According to r2SCAN+rVV10, the reaction NH3(g) → NH2* + H* (dissociative adsorption; NH2 goes to the Si atom and H to the Ge atom) at the two atoms of one dimer (bare Si and bare Ge) on clean Si(001)-2×1 (2.36 nm² cell) has a d_N-Si (new bond, final state) of 1.72 Å and a d_H-Ge (new bond, final state) of 1.54 Å.
At the r2SCAN+rVV10 level, the reaction Cl* + SiMe3(NMe2) → NMe2* + SiMe3Cl (SiMe3(NMe2) = (dimethylamino)trimethylsilane) on β-Si3N4(0001) with 6.0 Cl and 6.0 NH per nm² (1.50 nm² cell) shows a r(N–Si) for the bond formed, product structure of 1.71 Å.
At the r2SCAN+rVV10 level, the reaction NH3(g) + H* → NH2* + H2(g) (exchange with a surface group; the two bonds swap partners) at a surface Si atom on H-covered (0001) face of 4H-SiC (slab model with a 0.98 nm² lateral cell) shows a d_N-Si (new bond, final state) of 1.71 Å.
At the r2SCAN+rVV10 level, the reaction Cl* + SiMe3(NMe2) → NMe2* + SiMe3Cl (SiMe3(NMe2) = (dimethylamino)trimethylsilane) on α-cristobalite SiO2(101) at a coverage of 4.9 Cl nm⁻² (1.63 nm² of surface per supercell) shows a r(N–Si) for the bond formed, product structure of 1.68 Å.